First-principles data

[ωB97M-V//r2SCAN+rVV10] HfCl4 over fluorinated c-In2O3(111) (bixbyite, 3.4 F_br per nm²), non-dissociative adsorption, θ = 0.56 nm⁻² (remark: not checked against measurements; a bond of the surface opens): E_ads (negative for stable adsorption) = -2.92 eV
[r2SCAN+rVV10] Ge-doped tetragonal ZrO2 (P42/nmc, 12.5% cation substitution) with dopants sequentially filling adjacent cation planes perpendicular to the a axis of the polar phase, variable-cell relaxation to zero stress, Zr28Ge4O64 supercell (remark: this method missed its lab check): relative energy with respect to the ferroelectric Pca2_1 phase = 9.0 meV per formula unit
[HSE06 on r2SCAN+rVV10 geometries] substrate-free HfO2 film with a thickness of 8 cation layers, cut parallel to the (101) plane of the polar Pca21 crystal, polar axis ∥ c, H2O adsorbed on both sides (1 per side per 36 Å² cell), the positive side losing 1 H⁺ per cell to the negative side (remark: not checked against measurements): surface energy σ (mean of both faces, relative to the crystal and free H2O at 0 K) = 0.88 J/m², formation energy relative to monoclinic P21/c bulk and gas-phase H2O at 0 K = 321.6 meV per cation, relative energy of the parent bulk polymorph, referenced to bulk monoclinic P21/c = 72.4 meV per cation, E_ads(H2O) per cell vs. the bare slab (negative = favourable) = -4.751 eV
[DFT-r2SCAN] titanium diboride (P6/mmm, No. 191), Ru diffusing interstitially: QB(Ru, TS) from Bader charge analysis = -0.57 e, magnetic moment of Ru at the transition state = 0.0 μB, defect relaxation volume in the saddle-point configuration = 23.7 Å3, closest Ru-Ti contact in the saddle-point configuration = 1.93 angstrom, closest Ru-B contact in the saddle-point configuration = 2.07 angstrom
[B2GP-PLYP-D3(BJ)//ωB97X-D3(BJ)] gaseous MnOBr, name: bromooxomanganese (remark: not checked against measurements): vertical IP = 10.43 eV, adiabatic ionisation energy to the rearranged cation = 9.42 eV, electron affinity (vertical) = 2.76 eV, AEA = 2.89 eV, vertical detachment energy (VDE) of the anion = 3.11 eV
[PBEsol ΔSCF on r2SCAN+rVV10 geometries] hydroxylated α-Al2O3(0001) surface with 15.3 bridging OH groups per nm², F atom (in F5Mo; bonded to Mo) of the adsorbed product of the step O-H* + MoF6 → O-MoF5* + HF, surface coverage 0.73 nm⁻² (remark: its lab check passed, but had no case like this; the product may have lower forms; less sure, as electrons probably drifted into a level that the hole pulls down; a charge-transfer final state, so the main line may lie higher): F 1s BE (vs. E_vac of the adsorbate-free surface, one-point calibration to experiment) = 688.65 eV
[transition-state theory on r2SCAN+rVV10] Cu(111) (clean surface), reaction Hf(OtBu)4 → Hf(OtBu)3* + OtBu* (Hf(OtBu)4 = tetrakis(tert-butoxo)hafnium) at a full inhibitor layer of aniline (bound by aniline → C6H6N* + ½ H2; 5.4 per nm²), less one molecule per cell,, surface cell area 1.48 nm², p = 10 Pa (remark: not checked against measurements; a surface atom is drawn up, over an unknown barrier; from a constrained structure, not a true saddle; the final products' energy is unknown; the inhibitors move aside, over an unknown barrier; with estimated vibrations): log10(net TOF / s⁻¹) at 150 °C, without competing reactions = -45.8, log10(net TOF / s⁻¹) at 250 °C, without competing reactions = -37.9, log10(net TOF / s⁻¹) at 350 °C, without competing reactions = -32.5
[r2SCAN-D4/SMD//B3LYP-D4] the aqueous cleavage of the Si-Si bond of SiF2-Si on an edge of a ten-atom cage cut from silicon and capped with H, as on a (100) face (a cluster model of silicon) by HF, 3 further explicit waters, etchant at 1 mol/L, associative path (remark: this method missed its lab check): ΔG(separated reactants → reactant complex) at 25 °C = 31.8 kJ mol⁻¹, relative Gibbs energy of the intermediate adduct (25 °C, separated reactants taken as zero) = 19.9 kJ mol⁻¹, ΔG(25 °C) for separated reactants → TS2 (2 H transfers accompanying Si–Si cleavage) = 53.6 kJ mol⁻¹, Gibbs energy ΔG of the post-reactive complex relative to the reactants at infinite separation (25 °C) = -72.2 kJ mol⁻¹
[rev-vdW-DF2] SiBrI2* on Si-terminated Mo3Si(110): Bader charge on the adsorbate (net) = -0.35 e, work function change upon adsorption at one adsorbate per 1.35 nm² = 0.14 eV, highest harmonic vibrational frequency of the adsorbate = 408 cm⁻¹
[LAK on r2SCAN geometries] a-InGaZnO4 obtained at a quenching rate of 270 K ps⁻¹, O atom (bonded to 2 In, 1 Ga and 1 Zn; 2.59 Å from the defect) at an O vacancy holding one H (charge +1; as H on metal; the missing O was bonded to 2 In and 2 Zn; nearest metals Zn at 1.8 Å, Zn at 1.8 Å, In at 2.6 Å, In at 2.7 Å and Ga at 2.8 Å) (remark: such values missed their lab check; a learned potential made the glass): ¹⁷O C_Q = 2.84 MHz
[scalar-relativistic ωB97M-V] an isolated pair of neutral C and Pt atoms, lowest electronic state found, relative to the separate atoms (remark: not checked against measurements): energy relative to the separated atoms at R = 0.5 Å = 723.6 eV, energy relative to the separated atoms at R = 0.6 Å = 404.4 eV, energy relative to the separated atoms at R = 0.7 Å = 226.9 eV
[DFT-r2SCAN] amorphous In-Ga-Zn oxide (In:Ga:Zn = 1:3:6), O atom (bonded to 1 In and 2 Zn; to 1 In and 3 Zn without the defect; 3.80 Å from the defect) at interstitial H (charge +1; as a hydroxyl; nearest metals Zn at 2.5 Å, In at 2.5 Å, Zn at 2.8 Å, In at 2.8 Å and Zn at 2.8 Å) (remark: such values missed their lab check; a learned potential made the glass): ¹⁷O C_Q = 4.63 MHz, ηQ = 0.35
[ωB97M(2)//PBE0-D3(BJ)] gas-phase reaction Ta(NtBu)I3 → Ta(NtBu)I2 + I: bond dissociation enthalpy, ΔH_298 = 343.2 kJ mol⁻¹
[RPBE on r2SCAN+rVV10 geometries] wurtzite Al0.67Sc0.33N(0001) film sandwiched between two Al(111) electrodes under short-circuit boundary conditions, 8 cation planes thick, ordered alloy with zigzag chains of the rarer cation, fcc Al strained to fit the film, abrupt single-domain model, with 1/3 H added for each outermost cation at its top interface, polarized away from the top interface (remark: the same calculation in HSE06 missed its lab check; an electrode reconstructed): electron SBH at the interface on the tail side of the polarization vector = 0.89 eV, conduction-band offset from the electrode Fermi level (P toward the interface) = 1.04 eV, hole barrier Φh at the interface with negative bound polarization charge = 2.12 eV, φBp at the interface where P points from the film into the electrode = 1.98 eV
[r2SCAN+rVV10] silicon (100) surface, initially bare with p(2×2) buckled dimers, with 10.2 × 10¹⁴ Cl atoms/cm² adsorbed, surface unit cell of 1.18 nm² (remark: a rebuilt layer, which a real surface needn't reach): ⟨q_Bader⟩ before modification, lifted surface Si bonded to 3 added Cl = -0.36 e, post-modification mean Bader charge, lifted surface Si bonded to 3 added Cl = 2.21 e
[r2SCAN+rVV10] Al_3 cluster supported on a WS2 monolayer, lowest-energy flat-lying configuration: shortest Al-Al distance in the cluster = 2.64 angstrom, shortest adsorbate–S(surface) distance = 2.46 angstrom, qB(cluster) = 1.08 e, μ_spin(cluster), Hirshfeld = 0.7 μB, E_adh, frozen free-cluster reference (positive = bound) = 1.25 eV